Computed values

| Crystal | Space group | Case | Theory | Remark | Result |
|---|---|---|---|---|---|
| orthorhombic AuAg₄Al(010) surface | Cmmm | 6.3 Å thick film | r2SCAN | - | mean NN distance 2.818 Å; distance between the top and bottom atomic planes of the slab 4.127 Å; shortest interatomic contact 2.818 Å |
| PdAu | - | (100) film, about 9 Å thick ({0001} on the underlying hexagonal axes), with Cu for the outermost Au | PBEsol | - | mean NN distance 2.661 Å; geometric thickness (center to center of the outermost atoms) 6.806 Å; distance from a substituted site to the nearest host atom in the film 2.623 Å |
| monoclinic SnBi₄S₇ | Cm | - | LC-ωPBE | doubtful: the k-mesh, or the interpolation on it, may be too coarse | calculated band gap 5.06 eV |
| beta-sodium azide(101̄0) surface | - | 8.4 Å thick film | HSE06 | - | mean NN distance 1.456 Å; distance between the top and bottom atomic planes of the slab 7.292 Å; shortest interatomic contact 1.145 Å |
| orthorhombic Ca₂CoNiN₂ | Pmmm | Ir_Co, substituted fraction x = 1/4 | LDA | - | density of states N(E) averaged over approximately EF ± 0.4 eV 0.616 states/eV per atom; spin polarisation of the electronic states near the Fermi level -7.35 %; largest atomic spin magnetic moment 0.197 μB |
| rock-salt manganese mononitride | Fm3̄m | Ru_Mn, substituted fraction x = 1/16 | HSE06 | not the ground state | total spin magnetic moment of the cell 59 μB; largest atomic spin magnetic moment 3.779 μB |
| orthorhombic Al₅Ge | Cmmm | Al_Ge⁰, in the germanium-rich limit, using a cell of 36 atoms | PBEsol | - | E_form -0.36 eV |
| PdPt9Al6 | Cm | middle pair | r2SCAN+SOC | doubtful: it includes the strain energy of another functional's geometry | E_int of the pair (< 0 for attraction) 0.005 eV |